DFT results

formula & space group & case & theory & remark & DOS within ~0.2 eV of EF [states/eV per atom] \\
\hline
SnSi3CGe3 & Amm2, No. 38 & (010) face, 20.6 Å thin film & HSE06 hybrid DFT & doubtful: the cells may differ in a second way, such as a distortion that only some of them made, so their differences needn't come from the stated change & 0.187 \\